Simulation summary

W adatom on a pseudomorphic monolayer of Ag on W(110) | r2SCAN+rVV10 (remark: the clean slab's structure differs between functionals; the added element's arrangement is assumed) | d_min(adatom–Ag) at the lowest-energy adsorption site: 2.69 angstrom | elevation above the unadsorbed surface's outermost atom at the energetically lowest site: 1.98 angstrom | Bader partial charge at the energetically preferred site: 0.31 e | adatom local spin magnetic moment, magnitude, by Hirshfeld analysis at the energetically most favourable site: 3.82 Bohr magnetons
single hydrogen atom on the (111) face of silver | r2SCAN+rVV10 | closest Ag separation at the diffusion saddle point (lowest-barrier hop): 1.83 angstrom | transition-state height above the clean surface's topmost atom, for the lowest-barrier hop: 1.16 angstrom | Bader charge in the transition state (TS) of the easiest hop: -0.23 e | magnitude of the adatom's Hirshfeld magnetic moment (spin only) at the easiest hop's transition state: 0.00 Bohr magnetons